Simulation summary

GGA-PBEsol run on monoclinic GeO3Zn [C2/m] finished: calculated density = 5.56 g/cm3, energy relative to the most stable decomposition products = 72 meV per atom
r2SCAN meta-GGA run on (100)-oriented monoclinic AgCsF12H8N2Zn4 surface [Pm] finished: γ_surf = 0.48 J m⁻²